First-principles data

NiTi2 (I4/mcm, no. 140), (101) surface, 13.2 Å film by HSE06 hybrid DFT -> workfunction 3.71 eV